Computed values

metathesis reaction GaH2(CH3) + SiH4 → GaH3 + SiH3CH3 in the gas phase | ωB97X-D3(BJ) | entropy of activation at 298 K and 1 bar (singlet pathway, from separated reactants): -152.4 J/(mol K) | ZPE contribution to ΔH‡ relative to the separated reactants on the singlet surface: 13.0 kJ mol⁻¹
metathesis reaction MoO2Cl2 + Ga(CH3)3 → MoO2(CH3)Cl + Ga(CH3)2Cl in the gas phase | ωB97X-D3(BJ) | entropy of activation at 298 K and 1 bar (singlet pathway, from separated reactants): -183.4 J/(mol K) | ZPE contribution to ΔH‡ relative to the separated reactants on the singlet surface: 5.8 kJ mol⁻¹
gas-phase oxidative addition Rh(C2H4)(acac) + CH4 → RhH(C2H4)(acac)(CH3), acac: acetylacetonate | ωB97X-D3(BJ) | entropy of activation at 298 K and 1 bar (singlet pathway, from separated reactants): -144.5 J/(mol K) | ZPE contribution to ΔH‡ relative to the separated reactants on the singlet surface: 1.3 kJ mol⁻¹
the gas-phase insertion WOF4 + SiF2 → WO(SiF3)F3 | ωB97X-D3(BJ) | entropy of activation at 298 K and 1 bar (singlet pathway, from separated reactants): -162.9 J/(mol K) | ZPE contribution to ΔH‡ relative to the separated reactants on the singlet surface: 3.4 kJ mol⁻¹